Computed values

According to DFT (r2SCAN), monoclinic MnSnNi₁₀ (C2/m) has a ⟨d⟩ from the Sn site to its 12 NNs of 2.569 Å.